Relaxed structures from a DFT study of these cases:
- C on O's site with added H near the interface of amorphous HfO2 on amorphous InGaZnO4
- C on O's site near the interface of amorphous HfO2 on amorphous InGaZnO4

They can include metastable forms and reference structures, such as a clean host or a free molecule. Learned potentials proposed many of the starting structures, and made any amorphous part.

A periodic cell (CGa20HHf40In20O159Zn20, charge +5), relaxed in r2SCAN:
261
Lattice="11 0 0 0 11 0 0 0 26.3517" pbc="T T T"
O 7.857 1.032 0.067
O 6.02 8.416 0.087
In 1.685 9.337 0.242
O 4.348 5.698 0.444
O 5.153 0.115 0.467
Ga 0.817 4.366 0.725
O 3.398 8.285 0.673
O 10.282 5.572 0.787
In 9.482 2.166 0.921
Zn 5.203 2.04 1.035
O 0.192 7.94 1.162
O 7.584 9.777 1.542
Zn 6.961 7.546 1.572
O 7.128 5.46 1.744
In 4.805 9.616 1.819
In 1.854 1.065 1.915
In 9.666 9.58 1.884
O 0.734 10.29 1.871
O 0.755 2.886 2.005
O 1.78 5.426 1.977
Zn 7.238 0.601 2.092
O 3.63 2.189 2.219
Ga 8.974 5.524 2.167
In 3.604 6.62 2.161
O 6.612 2.439 2.381
O 8.733 7.463 2.36
O 9.245 0.826 2.63
O 9.191 3.681 2.631
Ga 0.656 6.834 2.572
O 5.306 7.791 2.735
Zn 2.865 3.812 2.844
O 3.186 10.496 2.829
Zn 6.139 4.218 2.942
O 2.023 7.821 3.273
O 5.799 10.905 3.435
O 4.441 4.927 3.467
O 10.402 5.949 3.633
Ga 1.632 9.655 3.585
Zn 4.192 1.002 3.739
In 0.05 3.872 3.784
Zn 8.12 2.508 3.873
O 10.353 9.288 3.95
O 1.212 0.663 4.088
In 9.095 7.619 4.539
In 10.18 0.398 4.558
O 1.94 4.037 4.565
In 5.827 7.349 4.659
O 7.481 6.086 4.773
Ga 6.802 10.474 4.877
O 6.716 3.339 5.034
O 7.306 8.762 5
O 8.153 0.754 5.215
O 10.114 2.658 5.163
O 3.9 6.835 5.199
O 2.211 9.561 5.434
O 3.736 1.818 5.457
In 3.614 4.779 5.486
Ga 7.166 4.803 6.046
In 2.026 0.658 6.072
Zn 5.476 2.19 6.066
Ga 3.078 8.13 6.157
O 5.967 0.182 6.397
O 10.996 10.732 6.443
O 9.918 7.538 6.471
Zn 0.386 8.813 6.678
O 4.759 8.663 6.846
Ga 10.595 3.112 6.879
O 5.529 5.219 6.869
Ga 7.802 1.032 7.068
O 0.122 4.814 7.322
O 8.415 4.859 7.379
O 1.837 7.591 7.366
O 1.004 1.98 7.51
O 3.109 4.545 7.526
Ga 9.777 6.104 7.565
Zn 5.635 7.137 7.621
Ga 4.852 10.328 7.59
O 6.566 2.298 7.744
O 9.263 2.147 7.791
Zn 1.663 5.815 8.048
O 8.488 10.582 7.964
O 3.132 10.947 7.95
In 10.426 0.339 8.351
Zn 2.361 2.957 8.368
Ga 4.724 4.644 8.616
O 7.24 7.367 8.63
O 0.65 9.581 8.837
In 7.894 3.476 8.992
O 4.564 6.512 9.171
O 5.821 10.56 9.152
O 4.14 2.858 9.262
O 10.369 6.695 9.298
In 7.681 9.255 9.252
Zn 5.736 1.566 9.44
Ga 2.342 10.018 9.353
O 6.248 4.557 9.741
O 2.186 5.863 9.973
Ga 10.961 8.332 10.03
O 9.554 4.016 10.066
O 3.724 9.059 10.09
O 1.513 3.177 10.289
O 10.286 0.791 10.357
Zn 10.717 2.589 10.39
In 6.375 6.567 10.427
Ga 3.291 7.249 10.419
O 7.413 1.957 10.517
O 9.346 8.986 10.561
Ga 9.727 5.668 10.738
O 2.109 0.27 10.833
Ga 5.144 10.1 10.938
In 3.272 2.241 11.111
O 6.553 8.856 11.097
O 1.445 8.191 11.153
O 4.912 0.983 11.288
Ga 1.623 4.773 11.296
O 8.188 6.292 11.486
In 8.726 0.759 11.773
O 4.555 6.783 11.857
C 1.601 0.278 12.045
Zn 6.33 2.621 12.02
O 0.065 5.429 11.99
O 3.05 4.037 12.293
H 3.526 9.168 12.326
In 8.453 8.266 12.377
O 0.886 10.406 12.551
O 1.936 1.364 12.701
O 4.309 9.584 12.714
Ga 4.345 5.214 12.83
O 5.898 4.231 12.959
Ga 1.109 8.424 13.004
O 8.645 10.185 13.066
O 7.149 1.399 13.254
In 9.821 2.926 13.257
O 1.931 6.749 13.478
Zn 5.409 7.998 13.459
Zn 7.382 5.52 13.57
O 10.402 7.913 13.573
O 7.127 7.411 13.709
O 9.194 4.809 13.911
O 0.669 3.749 14.027
Hf 0.127 5.778 14.157
Zn 9.787 9.79 14.514
O 4.255 5.731 14.611
Zn 3.778 10.088 14.597
Hf 1.971 2.288 14.711
O 1.999 8.972 14.7
Hf 7.108 1.09 15.143
O 3.199 0.744 15.27
Hf 2.916 7.179 15.287
O 4.651 8.388 15.295
O 0.177 10.796 15.356
O 8.797 2.49 15.495
O 6.972 4.954 15.524
O 5.537 2.245 15.643
Hf 5.129 4.163 15.69
O 3.051 3.473 15.825
O 1.499 5.806 15.786
O 5.726 10.688 15.799
O 10.031 6.1 15.899
O 8.566 10.859 15.852
Hf 8.836 4.495 16.113
O 0.801 2.116 16.247
Hf 10.004 1.102 16.574
Hf 1.09 9.702 16.769
O 7.527 7.669 16.96
Hf 6.019 8.959 16.954
Hf 4.348 0.78 17.064
O 2.313 7.952 17.15
O 10.643 8.269 17.175
O 10.766 4.215 17.43
Hf 0.434 6.396 17.441
Hf 1.743 3.413 17.636
O 5.25 4.473 17.584
O 2.425 10.781 17.845
O 8.148 4.639 17.948
O 10.597 10.695 17.921
O 5.063 7.485 17.975
O 5.899 1.482 18.137
O 9.261 1.888 18.306
O 3.417 2.282 18.265
Hf 6.644 6.064 18.308
Hf 8.879 8.588 18.291
O 4.811 10.08 18.297
O 7.411 9.958 18.379
O 1.961 5.247 18.537
O 0.943 2.266 19.031
Hf 3.458 8.492 19.043
Hf 5.194 3.217 19.291
Hf 9.831 3.71 19.255
O 10.455 6.109 19.255
O 8.011 7.144 19.398
O 1.54 7.857 19.646
Hf 9.804 0.439 19.724
Hf 6.299 0.277 19.824
Hf 2.477 0.922 19.799
O 5.774 5.3 19.886
O 9.908 9.16 19.938
O 6.786 2.471 20.301
O 4.492 1.28 20.387
Hf 1.305 5.859 20.407
O 2.925 9.961 20.448
O 8.55 4.652 20.451
O 0.587 0.179 20.648
O 4.172 7.6 20.642
O 8.112 0.075 20.763
O 9.692 2.201 20.806
O 4.065 3.818 20.831
O 0.276 4.193 20.8
Hf 9.196 6.487 21.011
Hf 0.684 9.138 21.112
O 5.955 9.914 21.42
O 2.239 2.053 21.489
Hf 4.616 5.712 21.669
O 0.082 7.058 21.726
Hf 7.551 3.563 21.858
O 7.986 7.782 21.934
Hf 0.356 2.381 21.953
O 2.477 5.953 21.997
Hf 4.136 9.225 22.274
Hf 4.105 2.348 22.393
O 6.467 5.199 22.354
Hf 7.903 9.745 22.387
O 10.082 9.585 22.547
O 2.064 8.699 22.558
O 3.981 0.214 22.833
O 8.881 5.467 22.833
O 6.133 2.446 22.934
O 5.039 7.398 23.078
O 4.101 4.306 23.243
O 8.707 2.863 23.372
O 0.536 0.88 23.46
Hf 1.503 6.983 23.5
O 0.406 3.479 23.591
Hf 7.208 6.718 23.602
O 8.476 0.081 23.987
O 7.196 8.776 24.087
O 3.253 2.123 24.336
Hf 10.356 10.456 24.398
Hf 9.646 4.429 24.469
O 3.92 9.26 24.49
O 6.083 0.317 24.575
O 0.043 6.053 24.572
Hf 7.253 2.016 24.652
O 2.908 6.349 24.722
Hf 4.092 0.235 24.886
O 5.856 5.864 24.918
O 0.592 8.641 24.882
Hf 1.175 2.052 25.041
Hf 3.947 4.346 25.215
O 8.484 6.366 25.211
Hf 4.544 7.433 25.331
O 8.18 3.627 25.714
O 5.531 3.083 25.766
Hf 7.236 10.027 25.784
O 10.775 0.774 25.947
Hf 10.136 7.304 25.874
O 9.268 9.253 25.912
O 10.706 3.294 25.956
O 2.21 3.702 26.034
O 2.352 0.393 26.121
Zn 6.74 4.815 26.315

A periodic cell (CGa20HHf40In20O159Zn20, charge +5), relaxed in r2SCAN:
261
Lattice="11 0 0 0 11 0 0 0 26.3517" pbc="T T T"
O 7.865 1.028 0.061
O 6.026 8.408 0.075
In 1.678 9.335 0.247
O 4.338 5.697 0.439
O 5.147 0.11 0.47
Ga 0.812 4.353 0.723
O 3.398 8.287 0.67
O 10.278 5.563 0.785
In 9.491 2.15 0.929
Zn 5.196 2.035 1.04
O 0.186 7.934 1.16
O 7.578 9.776 1.538
Zn 6.954 7.536 1.567
O 7.122 5.45 1.739
In 4.798 9.619 1.831
In 1.848 1.059 1.93
In 9.658 9.57 1.889
O 0.724 10.287 1.871
O 0.731 2.869 1.998
O 1.775 5.413 1.974
Zn 7.231 0.594 2.107
O 3.624 2.185 2.23
Ga 8.968 5.515 2.168
In 3.593 6.621 2.156
O 6.605 2.434 2.381
O 8.723 7.457 2.36
O 9.236 0.814 2.635
O 9.18 3.67 2.631
Ga 0.648 6.822 2.57
O 5.3 7.787 2.727
O 3.173 10.489 2.842
Zn 2.871 3.814 2.852
Zn 6.131 4.214 2.95
O 2.014 7.815 3.263
O 4.437 4.942 3.475
O 5.788 10.901 3.453
O 10.393 5.938 3.628
Ga 1.612 9.647 3.595
Zn 4.177 0.995 3.759
In 0.041 3.86 3.785
Zn 8.104 2.506 3.885
O 10.345 9.282 3.951
O 1.194 0.659 4.096
In 9.081 7.614 4.541
In 10.158 0.394 4.568
O 1.933 4.038 4.561
In 5.815 7.334 4.652
O 7.471 6.072 4.769
Ga 6.767 10.466 4.915
O 6.697 3.325 5.044
O 7.286 8.754 5.003
O 8.126 0.751 5.225
O 10.093 2.666 5.173
O 3.886 6.855 5.211
O 2.174 9.551 5.445
O 3.714 1.803 5.475
In 3.591 4.802 5.496
Ga 7.154 4.792 6.05
In 1.999 0.648 6.093
Zn 5.448 2.186 6.097
Ga 3.065 8.141 6.188
O 5.94 0.175 6.441
O 10.962 10.743 6.449
O 9.904 7.537 6.468
Zn 0.365 8.819 6.688
Ga 10.575 3.127 6.891
O 5.512 5.212 6.858
O 4.738 8.684 6.868
Ga 7.779 1.046 7.075
O 0.106 4.825 7.349
O 8.399 4.853 7.387
O 1.817 7.597 7.386
O 0.98 1.99 7.522
O 3.083 4.567 7.532
Ga 9.752 6.11 7.573
Zn 5.618 7.144 7.608
Ga 4.807 10.336 7.651
O 9.247 2.157 7.803
O 6.55 2.306 7.765
O 8.451 10.603 7.983
O 3.074 10.937 7.977
Zn 1.648 5.831 8.096
In 10.394 0.349 8.364
Zn 2.352 2.965 8.351
Ga 4.722 4.643 8.605
O 7.234 7.376 8.604
O 0.599 9.591 8.818
In 7.889 3.472 9.017
O 4.557 6.499 9.143
O 4.135 2.86 9.23
In 7.59 9.284 9.245
O 5.752 10.571 9.23
O 10.328 6.71 9.306
Ga 2.293 9.97 9.382
Zn 5.741 1.554 9.479
O 6.238 4.55 9.75
O 2.179 5.906 10.026
Ga 10.887 8.362 10.017
O 3.713 9.032 10.034
O 9.553 4.021 10.089
O 1.523 3.223 10.305
O 10.309 0.804 10.382
Zn 10.736 2.604 10.393
In 6.376 6.566 10.403
Ga 3.336 7.257 10.434
O 7.423 1.957 10.548
O 9.282 9.045 10.536
Ga 9.723 5.677 10.752
O 2.11 0.248 10.871
In 3.28 2.285 11.086
O 1.354 8.275 11.129
O 6.521 8.812 11.081
Ga 5.037 10.065 11.074
O 4.908 1.054 11.34
Ga 1.634 4.805 11.347
O 8.18 6.294 11.503
In 8.739 0.751 11.785
O 4.597 6.73 11.817
O 0.059 5.461 12.01
C 1.654 0.315 12.081
Zn 6.295 2.583 12.064
In 8.388 8.298 12.321
O 3.049 4.036 12.367
O 1.959 1.433 12.685
O 4.366 9.581 12.739
O 0.973 10.463 12.693
Ga 4.38 5.224 12.843
Ga 1.146 8.457 12.976
O 5.908 4.206 13.054
O 8.662 10.178 13.087
In 9.845 2.983 13.232
O 7.205 1.408 13.281
Zn 5.441 8.15 13.391
O 1.956 6.806 13.462
Zn 7.387 5.573 13.59
O 10.423 7.942 13.624
O 7.12 7.463 13.736
O 9.201 4.849 13.936
O 0.69 3.821 14.027
Hf 0.124 5.854 14.168
Zn 3.819 10.187 14.43
H 0.641 10.785 14.385
Hf 2.083 2.447 14.64
O 4.269 5.753 14.619
Zn 9.566 9.559 14.651
O 1.977 9.013 14.776
O 3.198 0.792 15.227
Hf 7.145 1.103 15.162
O 0.137 10.723 15.221
Hf 2.957 7.223 15.267
O 4.646 8.429 15.347
O 8.805 2.515 15.507
O 5.563 2.262 15.62
O 7.003 5.032 15.574
Hf 5.184 4.19 15.666
O 1.51 5.861 15.772
O 5.774 10.705 15.813
O 3.103 3.558 15.855
O 10.044 6.135 15.934
O 8.64 10.872 15.871
O 0.865 2.097 16.13
Hf 8.865 4.521 16.121
Hf 10.053 1.186 16.573
Hf 1.175 9.656 16.755
O 7.535 7.669 16.939
Hf 6.002 8.936 16.925
Hf 4.37 0.766 17.029
O 2.332 7.939 17.176
O 10.673 8.293 17.167
O 10.783 4.179 17.395
Hf 0.472 6.412 17.446
Hf 1.761 3.401 17.612
O 5.29 4.453 17.579
O 10.693 10.745 17.826
O 2.478 10.76 17.809
O 8.182 4.624 17.963
O 5.08 7.46 17.986
O 5.907 1.474 18.122
O 3.428 2.267 18.243
O 9.259 1.881 18.272
Hf 6.65 6.036 18.292
Hf 8.869 8.56 18.278
O 4.843 10.063 18.298
O 7.45 9.958 18.373
O 1.974 5.221 18.53
O 0.947 2.228 18.971
Hf 3.491 8.474 19.053
Hf 9.847 3.704 19.247
O 10.469 6.079 19.243
Hf 5.202 3.201 19.279
O 8.024 7.125 19.39
O 1.56 7.831 19.639
Hf 9.831 0.411 19.673
Hf 6.319 0.261 19.805
Hf 2.497 0.911 19.779
O 5.795 5.281 19.883
O 9.951 9.183 19.878
O 6.796 2.455 20.29
O 4.5 1.271 20.373
Hf 1.317 5.835 20.406
O 2.933 9.95 20.434
O 8.574 4.629 20.462
O 0.604 0.166 20.623
O 8.14 0.059 20.737
O 4.193 7.588 20.653
O 9.72 2.169 20.762
O 4.073 3.81 20.823
O 0.297 4.162 20.784
Hf 9.202 6.47 21.014
Hf 0.703 9.129 21.098
O 5.968 9.914 21.412
O 2.241 2.042 21.462
Hf 4.624 5.697 21.669
O 0.088 7.045 21.708
Hf 7.537 3.554 21.85
Hf 0.357 2.347 21.945
O 7.996 7.778 21.922
O 2.484 5.945 21.995
Hf 4.149 9.219 22.28
Hf 4.104 2.337 22.386
O 6.472 5.195 22.356
Hf 7.914 9.744 22.372
O 2.076 8.691 22.548
O 10.095 9.573 22.524
O 3.989 0.207 22.829
O 8.885 5.471 22.834
O 6.13 2.434 22.929
O 5.05 7.395 23.082
O 4.104 4.295 23.238
O 8.711 2.852 23.344
O 0.55 0.859 23.451
Hf 1.505 6.978 23.498
O 0.403 3.457 23.579
Hf 7.21 6.721 23.603
O 8.485 0.08 23.97
O 7.208 8.777 24.075
O 3.249 2.112 24.325
Hf 10.361 10.441 24.388
Hf 9.651 4.415 24.454
O 3.925 9.256 24.485
O 6.086 0.31 24.578
Hf 7.262 2.003 24.643
O 0.045 6.042 24.565
O 2.908 6.343 24.713
Hf 4.093 0.23 24.888
O 5.857 5.858 24.917
O 0.597 8.631 24.876
Hf 1.176 2.041 25.037
Hf 3.946 4.339 25.213
O 8.482 6.367 25.211
Hf 4.545 7.427 25.333
O 8.174 3.625 25.683
O 5.524 3.074 25.766
Hf 7.241 10.02 25.783
O 10.775 0.759 25.932
O 10.701 3.282 25.949
Hf 10.137 7.293 25.87
O 9.27 9.246 25.905
O 2.207 3.692 26.029
O 2.353 0.389 26.123
Zn 6.742 4.804 26.31

A periodic cell (CGa20HHf40In20O159Zn20, charge +5), relaxed in r2SCAN:
261
Lattice="11 0 0 0 11 0 0 0 26.3517" pbc="T T T"
O 7.869 1.15 0.078
O 6.072 8.479 0.18
In 1.822 9.386 0.305
O 5.252 0.135 0.437
O 4.511 5.74 0.443
Ga 0.938 4.531 0.759
O 10.409 5.707 0.828
O 3.475 8.262 0.83
In 9.472 2.322 0.887
Zn 5.312 2.081 1.013
O 0.318 8.052 1.225
Zn 7.019 7.597 1.646
O 7.69 9.889 1.562
O 7.232 5.531 1.748
In 1.925 1.21 1.752
In 4.921 9.636 1.847
In 9.75 9.654 1.902
O 0.777 10.437 1.897
O 3.712 2.269 2.149
O 0.97 3.095 2.073
O 1.911 5.646 2.057
Zn 7.346 0.679 2.153
Ga 9.078 5.651 2.184
In 3.883 6.51 2.275
O 8.817 7.56 2.336
O 6.694 2.489 2.397
O 9.31 3.819 2.61
O 3.268 10.677 2.648
O 9.291 1.06 2.733
Ga 0.77 6.999 2.683
Zn 2.863 3.801 2.935
O 5.453 7.839 2.899
Zn 6.312 4.266 2.953
O 4.558 4.747 3.434
O 5.889 10.938 3.412
Ga 1.795 9.992 3.573
Zn 4.322 1.127 3.679
O 10.474 6.098 3.701
O 1.765 8.137 3.714
In 0.1 4.002 3.826
Zn 8.275 2.606 3.872
O 10.105 9.439 4.028
O 1.213 0.785 4.131
In 9.059 7.726 4.539
In 10.215 0.457 4.673
O 1.952 4.147 4.682
O 7.69 6.166 4.805
O 3.74 6.712 4.77
In 5.798 7.327 4.932
Ga 6.831 10.487 4.9
O 6.942 3.429 5.104
O 10.112 2.786 5.2
O 7.317 8.791 5.275
O 2.787 9.917 5.25
O 8.21 0.723 5.359
O 3.84 2.128 5.363
In 3.797 4.652 5.495
Ga 2.77 8.086 5.478
In 2.158 0.769 6.039
Zn 5.634 2.221 6.02
Ga 7.306 4.93 6.119
O 5.763 0.219 6.204
O 5.59 5.599 6.455
O 4.623 8.42 6.584
O 0.094 10.724 6.62
Ga 10.67 3.251 6.885
O 1.668 7.572 6.853
Ga 7.997 1.144 7.149
Zn 0.311 8.88 7.131
Ga 4.691 10.142 7.208
O 9.603 7.777 7.262
O 1.04 2.046 7.355
O 0.079 4.942 7.467
O 6.678 2.308 7.717
O 3.29 4.434 7.651
O 8.299 5.048 7.71
Zn 1.855 5.858 7.687
Zn 5.125 7.003 7.774
O 3.089 10.879 7.834
O 9.386 2.321 7.897
Ga 9.798 6.116 8.109
Zn 2.435 2.802 8.345
O 8.634 10.832 8.268
In 10.654 0.618 8.548
In 8.246 8.849 8.494
O 5.782 10.431 8.737
O 6.554 7.804 8.928
In 7.978 3.451 9.137
Zn 5.715 1.321 9.221
O 0.587 9.589 9.211
Ga 4.44 4.365 9.311
O 4.138 2.444 9.36
O 4.425 6.256 9.381
Ga 2.43 10.047 9.357
O 1.765 6.106 9.617
O 3.66 8.741 9.795
O 6.231 4.398 9.923
O 10.002 6.679 9.908
O 1.321 2.96 10.024
Ga 5.437 9.259 10.073
O 7.233 1.784 10.392
O 8.944 9.155 10.529
O 10.245 1.084 10.612
Ga 1.486 4.662 10.639
In 6.25 6.401 10.575
Ga 3.035 7.118 10.575
O 2.388 0.262 10.726
Ga 10.782 8.439 10.654
O 9.028 3.99 10.96
O 3.377 4.328 11.038
In 8.419 0.243 11.206
In 2.96 2.176 11.165
O 5.257 10.942 11.278
O 1.516 7.969 11.415
O 6.21 8.392 11.474
Zn 0.7 0.154 11.556
Ga 9.637 5.703 11.556
Zn 7.117 3.088 11.893
O 7.83 6.242 11.958
O 4.25 6.519 11.995
O 0.431 4.738 12.138
In 10.221 2.785 12.313
O 10.854 9.651 12.378
C 4.616 10.845 12.351
O 10.105 7.23 12.64
In 8.182 8.342 12.583
Ga 4.167 4.685 12.725
O 3.955 9.825 12.683
O 8.381 1.852 12.888
H 4.632 0.704 13.04
O 5.933 4.095 12.981
Zn 5.036 7.969 13.014
O 7.88 10.345 13.023
O 0.75 1.439 13.11
O 3.269 2.794 13.143
Ga 0.8 7.998 13.163
Zn 7.023 5.689 13.661
O 9.723 4.267 13.887
O 1.772 6.601 13.98
O 6.735 7.632 14.108
Zn 10.905 10.691 14.072
Hf 0.583 4.991 14.392
Zn 2.977 9.711 14.474
Hf 7.866 0.787 14.595
O 4.192 5.162 14.553
Hf 2.27 1.817 14.671
O 1.148 9.144 14.679
O 4.164 8.226 14.767
O 3.624 0.34 15.165
O 6.106 1.824 15.251
O 9.512 10.992 15.336
O 0.844 3.073 15.382
O 7.121 4.853 15.37
Hf 5.352 3.679 15.495
O 6.61 10.321 15.589
O 8.876 2.377 15.714
O 10.365 5.927 15.685
Hf 3.282 6.635 15.674
O 1.04 0.443 15.778
Hf 8.969 4.352 15.915
Hf 6.003 8.372 15.942
O 3.435 2.891 15.99
O 1.838 5.268 16.122
Hf 5.15 0.344 16.545
Hf 10.435 1.448 16.723
O 5.004 6.714 16.828
Hf 0.903 9.618 16.849
O 7.515 7.69 16.963
O 2.142 7.803 17.04
O 10.494 8.141 17.269
Hf 1.952 3.534 17.436
O 5.599 4.056 17.392
Hf 0.448 6.334 17.437
O 4.814 9.463 17.355
O 10.825 4.142 17.466
O 8.319 4.721 17.801
O 10.383 10.641 17.816
Hf 6.712 5.92 18.054
O 2.261 10.348 18.107
O 5.659 1.208 18.218
O 0.986 1.896 18.17
O 9.288 1.958 18.343
Hf 8.766 8.707 18.302
O 3.3 2.603 18.628
O 2.021 5.296 18.597
O 7.82 10.424 18.794
Hf 3.342 8.664 18.93
Hf 9.819 3.793 19.244
Hf 5.151 3.227 19.264
O 10.507 6.088 19.256
O 7.919 7.158 19.313
Hf 2.517 0.943 19.619
O 5.694 5.337 19.624
Hf 9.62 0.447 19.669
O 1.556 7.957 19.685
O 9.823 8.933 20.029
Hf 6.427 0.487 20.08
O 6.88 2.558 20.228
O 3.339 10.107 20.339
O 8.549 4.763 20.413
Hf 1.326 5.886 20.412
O 4.263 7.657 20.409
O 0.552 0.134 20.46
O 4.585 1.419 20.494
O 9.77 2.25 20.741
O 0.429 4.099 20.656
O 4.139 3.937 20.869
Hf 9.165 6.65 20.911
O 8.202 0.318 21.139
Hf 0.547 9.158 21.143
O 2.218 2.024 21.342
Hf 4.648 5.849 21.542
O 6.049 10.01 21.502
O 0.086 7.062 21.743
Hf 7.57 3.678 21.844
Hf 0.373 2.374 21.928
O 2.539 6.073 21.98
O 7.993 7.887 21.953
O 6.485 5.338 22.227
Hf 4.186 9.315 22.197
Hf 4.094 2.449 22.351
O 2.1 8.806 22.462
Hf 7.936 9.829 22.521
O 10.117 9.612 22.643
O 3.997 0.262 22.843
O 8.884 5.527 22.791
O 6.144 2.544 22.89
O 5.039 7.505 23.004
O 4.127 4.411 23.231
O 8.717 2.953 23.357
O 0.582 0.937 23.47
O 0.426 3.54 23.546
Hf 1.592 7.095 23.493
Hf 7.263 6.785 23.576
O 8.553 0.119 24.115
O 7.205 8.808 24.181
O 3.269 2.212 24.322
Hf 9.693 4.539 24.438
O 6.144 0.384 24.53
Hf 10.446 10.529 24.481
Hf 7.27 2.106 24.636
O 0.126 6.147 24.557
O 3.924 9.319 24.574
O 2.971 6.448 24.758
Hf 4.141 0.301 24.866
O 5.913 5.944 24.866
O 0.7 8.729 24.932
Hf 1.205 2.199 25.012
Hf 4.018 4.418 25.18
O 8.591 6.441 25.186
Hf 4.612 7.513 25.36
O 5.601 3.134 25.726
O 8.24 3.724 25.71
Hf 7.281 10.127 25.832
Hf 10.239 7.382 25.902
O 10.817 0.935 25.978
O 10.786 3.456 25.985
O 2.274 3.818 26.032
O 9.358 9.318 25.966
O 2.385 0.455 26.084
Zn 6.781 4.92 26.315
